Simulation summary

Q: What does rev-vdW-DF2 give for RuH(PF3)4 on Al-terminated RuAl(100) (remark: some starts fell apart, so it may be short-lived)?
A: The q_Bader(ads) is -1.23 e, the ΔΦ (after minus before adsorption) at one adsorbate per 1.61 nm² is 0.71 eV and the largest harmonic frequency of the adsorbed species is 1678 1/cm.